Calculated properties

r²SCAN gives LiScSe2 (P-3m1) a volume of 20.6 A^3/atom.

AM05 predicts that LiZrIrSn (F-43m) has a static εr of 27.4.

HISS gives calcium peroxide (Cmcm) a computed band gap Eg of 5.60 eV.

PET-MAD-S 1.6 (machine-learned potential) gives GaAlBSb3 (Imm2) a Debye characteristic temperature from elastic data of 306.3 K.

GGA-PBEsol gives Cs4TlBr5 (I4) (+0.5% biaxial strain in the (001) plane) (remark: without LO-TO splitting) a highest phonon wavenumber at q = 0 (without LO–TO splitting) of 84 cm-1.

GGA-PBEsol gives LaRu2GeAs (I4mm) a bulk modulus B0 of 136 GPa.

rVV10 predicts that ordered Ta1.5Nb0.5CSe2 (Cm) has an electronic density of states near the Fermi level (within about 0.4 eV) of 0.234 states/eV per atom, a shear modulus (VRH average) of 36.56 GPa, a VRH-averaged elastic modulus E of 92.99 GPa, a highest Γ-point phonon frequency of the simulation cell of 588.9 cm-1, an energy of mixing ΔE_mix (reference states: Nb2CSe2 and Ta2CSe2, both in space group R-3m) of -2.433 meV per atom and a Poisson's ratio (Voigt–Reuss–Hill average) of 0.272.

GGA-PBEsol predicts that manganese hexafluorozirconate (R-3) has a magnetization M of 0.62 μB per atom.

DD-RSH-CAM gives spinel CdRh2O4 (in the ZnRh2O4 lattice) a computed band gap Eg of 3.88 eV.

HSE gives TaCo2B2 (I4/mmm) (-2.25% biaxial strain in the (110) plane, other dimensions held) a computed band gap Eg of 0.00 eV.

HISS predicts that CrB-type vanadium monoboride (-1.6% uniaxial deformation along [010]) (remark: without LO-TO splitting) has a highest phonon wavenumber at q = 0 (without LO–TO splitting) of 814 cm-1.

rSCAN gives ordered Sr0.5Ca0.5Cl (R-3m) (remark: doubtful: it includes the strain energy of another functional's geometry) an E_form of -1.92 eV/atom.